DFT results

post-reaction complex of the silylation NbBr5 + Si2Cl6 → Nb(SiCl3)Br4 + SiBrCl3 in the gas phase, singlet state by PBE0-D3(BJ)//ωB97X-D3(BJ) (remark: not checked against measurements) -> enthalpy at 298 K relative to the separated reactants -8.6 kJ/mol
4H-SiC, complex formed by beryllium incorporated on the silicon sublattice and beryllium incorporated on the silicon sublattice, lowest-energy configuration for each charge state by DFT (r2SCAN) (remark: not checked against measurements) -> lowest principal value of the elastic dipole (positive if it expands the crystal) (charge -1, Fermi level at the valence band top) -8.1 eV, middle principal value of the elastic dipole (positive if it expands the crystal) (charge -1, Fermi level at the valence band top) -3.9 eV, highest principal value of the elastic dipole (positive if it expands the crystal) (charge -1, Fermi level at the valence band top) 6.7 eV